First-principles data

[r2SCAN meta-GGA] NaEr(PO4)F [C2/m]: theoretical density = 5.39 g/cm^3, decomposition energy (negative if stable) = 4 meV atom⁻¹
[r2SCAN meta-GGA] ordered NiGa0.6Al0.4 [R-3m]: theoretical density = 7.81 g/cm^3, decomposition energy (negative if stable) = 23 meV atom⁻¹, cohesive energy per atom = 4.39 eV/atom, density of states at the Fermi energy = 0.40 per eV per atom
[r2SCAN meta-GGA] CaBeF4 [I41/a]: theoretical density = 3.20 g/cm^3, decomposition energy (negative if stable) = 12 meV atom⁻¹, cohesive energy per atom = 5.46 eV/atom
[r2SCAN meta-GGA] PtAgH [P63mc]: theoretical density = 13.75 g/cm^3, decomposition energy (negative if stable) = 59 meV atom⁻¹, cohesive energy per atom = 3.62 eV/atom, density of states at the Fermi energy = 0.20 per eV per atom
[DFT (PBE)] BaCa4Sb3 [P-31m]: theoretical density = 3.81 g/cm^3, decomposition energy (negative if stable) = 16 meV atom⁻¹, cohesive energy per atom = 3.20 eV/atom
[r2SCAN meta-GGA] UNiC2 [P4/nmm]: theoretical density = 11.85 g/cm^3, decomposition energy (negative if stable) = 20 meV atom⁻¹, cohesive energy per atom = 6.54 eV/atom, density of states at the Fermi energy = 0.28 per eV per atom
[r²SCAN+rVV10] Cs2GeCl6 [Fm-3m]: theoretical density = 3.50 g/cm^3, decomposition energy (negative if stable) = -62 meV atom⁻¹, cohesive energy per atom = 3.24 eV/atom; vs observed: density 3.45 g/cm³ ((NH4)2PtCl6 type, single crystal)
[r²SCAN+rVV10] AgCu3Cl4 [P-43m]: theoretical density = 4.46 g/cm^3, decomposition energy (negative if stable) = 72 meV atom⁻¹, cohesive energy per atom = 3.17 eV/atom
[r²SCAN+rVV10] Sc2RuAl [Fm-3m]: theoretical density = 5.15 g/cm^3, decomposition energy (negative if stable) = 65 meV atom⁻¹, cohesive energy per atom = 5.27 eV/atom, density of states at the Fermi energy = 0.53 per eV per atom
[r²SCAN+rVV10] InGa2AlAs4 [Pmn21]: theoretical density = 5.06 g/cm^3, decomposition energy (negative if stable) = 18 meV atom⁻¹, cohesive energy per atom = 3.53 eV/atom
[r²SCAN+U+rVV10] chromium(III) oxide chloride [Pmmn]: theoretical density = 3.62 g/cm^3, decomposition energy (negative if stable) = 24 meV atom⁻¹; vs observed: density 3.5 g/cm³
[r²SCAN+rVV10] tantalum disilicide [I4/mmm], spin-unpolarized: theoretical density = 9.10 g/cm^3, cohesive energy per atom = 6.40 eV/atom, density of states at the Fermi energy = 0.26 per eV per atom; vs observed: TaSi2 (C40, P6222): density 9140 kg/m³, or 9.14 g/cm³
[r²SCAN+rVV10] ilmenite-type zinc metatitanate: theoretical density = 5.24 g/cm^3, decomposition energy (negative if stable) = -4 meV atom⁻¹, cohesive energy per atom = 5.74 eV/atom; vs observed: density 5.16 g/cm³
[r2SCAN meta-GGA] manganese(II) carbodiimide [R-3m]: theoretical density = 3.46 g/cm^3, decomposition energy (negative if stable) = 6 meV atom⁻¹, cohesive energy per atom = 5.41 eV/atom
[r2SCAN meta-GGA] SrTi2Al20 [Fd-3m]: theoretical density = 3.04 g/cm^3, decomposition energy (negative if stable) = 16 meV atom⁻¹, cohesive energy per atom = 3.80 eV/atom, density of states at the Fermi energy = 0.30 per eV per atom
[r2SCAN meta-GGA] BiSF [I4/m]: theoretical density = 5.51 g/cm^3, decomposition energy (negative if stable) = 69 meV atom⁻¹, cohesive energy per atom = 3.37 eV/atom
[r2SCAN meta-GGA] Na2SnS3 [C2/m]: theoretical density = 3.40 g/cm^3, decomposition energy (negative if stable) = -41 meV atom⁻¹, cohesive energy per atom = 3.41 eV/atom; vs observed: Na2SnS3 (α (low-temperature), monoclinic, C2/c): density 3.39 g/cm³ (experimental density)
[r²SCAN+rVV10] beta-trigermanium tetranitride: theoretical density = 5.30 g/cm^3, decomposition energy (negative if stable) = -199 meV atom⁻¹, cohesive energy per atom = 4.71 eV/atom; vs observed: Ge3N4 (rhombohedral, R-3): density 5.25 g/cm³ (pycnometry)
[r2SCAN meta-GGA] Li3LaSb2 [P-3m1]: theoretical density = 4.80 g/cm^3, decomposition energy (negative if stable) = -29 meV atom⁻¹, cohesive energy per atom = 3.33 eV/atom
[DFT (PBEsol)] Rh2GeTe [P21/c]: theoretical density = 9.93 g/cm^3, density of states at the Fermi energy = 0.43 per eV per atom
[r²SCAN+rVV10] Rb2SnCl6 [Fm-3m]: theoretical density = 3.32 g/cm^3, decomposition energy (negative if stable) = -162 meV atom⁻¹, cohesive energy per atom = 3.28 eV/atom
[r2SCAN meta-GGA] RbKSiF6 [F-43m]: theoretical density = 3.16 g/cm^3, decomposition energy (negative if stable) = 5 meV atom⁻¹, cohesive energy per atom = 4.70 eV/atom
[r2SCAN meta-GGA] Ba2PbUO6 [P21/c]: theoretical density = 7.67 g/cm^3, decomposition energy (negative if stable) = 30 meV atom⁻¹, cohesive energy per atom = 5.86 eV/atom
[r2SCAN meta-GGA] RhIr3 [Pm-3m]: theoretical density = 20.05 g/cm^3, decomposition energy (negative if stable) = 10 meV atom⁻¹, cohesive energy per atom = 6.71 eV/atom, density of states at the Fermi energy = 0.95 per eV per atom
[r²SCAN+rVV10] Hg2PtCl7 [P-1]: theoretical density = 5.59 g/cm^3, cohesive energy per atom = 2.41 eV/atom
[BEEF-vdW] Na2ScO2F [P-3m1]: theoretical density = 3.19 g/cm^3
[r²SCAN+D4] CuKrBr [P4/nmm]: theoretical density = 4.28 g/cm^3, decomposition energy (negative if stable) = 47 meV atom⁻¹
[r²SCAN+rVV10] ThAlCN [P63mc]: theoretical density = 7.71 g/cm^3, decomposition energy (negative if stable) = 152 meV atom⁻¹, cohesive energy per atom = 6.59 eV/atom
[r²SCAN+rVV10] CoTaTe2 [P21/c]: theoretical density = 9.00 g/cm^3, decomposition energy (negative if stable) = 83 meV atom⁻¹, cohesive energy per atom = 4.89 eV/atom
[DFT (PBE)] Ba4La2Bi3 [Fmmm]: theoretical density = 6.37 g/cm^3, cohesive energy per atom = 3.39 eV/atom, density of states at the Fermi energy = 0.91 per eV per atom
[r2SCAN meta-GGA] Ba2IrPt2 [Cmce]: theoretical density = 11.35 g/cm^3, decomposition energy (negative if stable) = 91 meV atom⁻¹, cohesive energy per atom = 5.15 eV/atom, density of states at the Fermi energy = 0.55 per eV per atom
[r2SCAN meta-GGA] LuPdAs [P-62m]: theoretical density = 10.73 g/cm^3, decomposition energy (negative if stable) = 27 meV atom⁻¹, cohesive energy per atom = 5.00 eV/atom, density of states at the Fermi energy = 0.11 per eV per atom